Computed values

MgCdS2 (P3m1), (11-20) surface, 6.1 Å film / SevenNet-l3i5 (machine-learned potential) / surface energy 0.45 J/m²
Hf2TiCN2(001) surface (I4/mmm, No. 139), 13.7 Å film / DFT (PBE) / surface energy 0.96 J/m²
stishovite (silicon dioxide), (100) surface, 10.6 Å film / non-SCC DFTB (tight binding) / surface energy 0.88 J/m²; vs experiment: SiO2 (amorphous): mean surface energy 0.27 J/m² (surface enthalpy)
Zr2Ir(101) surface (I4/mcm, No. 140), 8.5 Å film / r2SCAN meta-GGA (remark: doubtful: it includes the strain energy of another functional's geometry) / surface energy 1.83 J/m²
β-strontium disilicide(100) surface, 4.4 Å film / PET-OMat-S (machine-learned potential) / surface energy 0.76 J/m²
ordered Mg0.5Zn0.5O(11-20) surface (P3m1, No. 156), 6.6 Å film / DFT (PBE) / surface energy 1.09 J/m²
Ga3N2As(100) surface (Imm2, No. 44), 3.4 Å film / DFT-LDA (remark: doubtful: it includes the strain energy of another functional's geometry) / surface energy 0.80 J/m²
W2MoSi6(001) surface (Fmmm, No. 69), 20.4 Å film / DFT (PBEsol) / surface energy 2.56 J/m²
anti-ThCr2Si2-type La2BiO2(101) surface, 11.6 Å film / DFT (PBE) (remark: doubtful: it includes the strain energy of another functional's geometry) / surface energy 0.70 J/m²
NaLiAsPN4(100) surface (I-4, No. 82), 12.4 Å film / revPBE (remark: doubtful: it includes the strain energy of another functional's geometry) / surface energy 1.46 J/m²
CoNbO4(100) surface (C2/m, No. 12), 11.5 Å film / PET-OMAD-S (machine-learned potential) / surface energy 1.53 J/m²
L12 MgAg3(111) surface, 9.4 Å film / PET-OMAD-S (machine-learned potential) / surface energy 0.95 J/m²
rubidium graphite (RbC8) (P6/mmm, No. 191), (10-10) surface, 17.1 Å film / MACE-MPA-0 (machine-learned potential) / surface energy 2.28 J/m²
zinc-blende AlAs (F-43m), (110) surface, 4.0 Å film / r2SCAN+D3(BJ) / surface energy 0.81 J/m²
Hg3SSeTe(11-20) surface (P3m1, No. 156), 8.9 Å film / DFT (PBEsol) (remark: doubtful: it includes the strain energy of another functional's geometry) / surface energy 0.16 J/m²
Ga2AlP3(11-20) surface (P3m1, No. 156), 7.7 Å film / DFT (PBE) (remark: doubtful: it includes the strain energy of another functional's geometry) / surface energy 0.79 J/m²
chalcopyrite BeSnP2(110) surface, 5.7 Å film / DFT (PBE) (remark: doubtful: it includes the strain energy of another functional's geometry) / surface energy 0.98 J/m²
Sc2OSeTe (R3m), (11-20) surface, 5.5 Å film / PET-OMAD-S (machine-learned potential) / surface energy 0.61 J/m²
alpha-lithium gallium oxide(11-20) surface (R-3m, No. 166), 7.3 Å film / DFT (PBE) (remark: doubtful: it includes the strain energy of another functional's geometry) / surface energy 1.46 J/m²
CsCNO(100) surface (Pnma, No. 62), 11.7 Å film / DFT (PBEsol) / surface energy 0.10 J/m²
NiAgAl2(11-20) surface (R-3m, No. 166), 4.2 Å film / MACE-MPA-0 (machine-learned potential) / surface energy 1.14 J/m²
η2-AlCu (C2/m), (100) surface, 18.9 Å film / DFT (PBE) / surface energy 1.32 J/m²
tantalum(V) oxide (Ta2O5) (Pmmn, No. 59), (010) surface, 13.1 Å film / r2SCAN meta-GGA / surface energy 0.82 J/m²
Pd4Se(001) surface (P-42_1c, No. 114), 11.3 Å film / r2SCAN meta-GGA / surface energy 1.27 J/m²
CoNiSi4(11-20) surface (R-3m, No. 166), 7.6 Å film / SevenNet-0 (machine-learned potential) / surface energy 1.00 J/m²
NbMo5(010) surface (Cmmm, No. 65), 6.7 Å film / PET-OMAD-S (machine-learned potential) / surface energy 2.93 J/m²
YPt2Ga2(100) surface (I4/mmm, No. 139), 4.1 Å film / DFT (PBE) / surface energy 1.16 J/m²
V2MoRu(110) surface (Fm-3m, No. 225), 4.2 Å film / DFT (PBEsol) / surface energy 2.96 J/m²
AuAg (R-3m), (10-10) surface, 6.8 Å film / EAM (force field) / surface energy 1.07 J/m²
Al3NPAs(11-20) surface (P3m1, No. 156), 3.7 Å film / DFT (PBEsol) / surface energy 0.35 J/m²
Mn3Zn2Al (P4/mmm), (110) surface, 5.8 Å film / MACE-MPA-0 (machine-learned potential) / surface energy 1.59 J/m²
KO3Br(11-20) surface (R3m, No. 160), 14.8 Å film / SevenNet-0+D3(BJ) (machine-learned potential) / surface energy 0.27 J/m²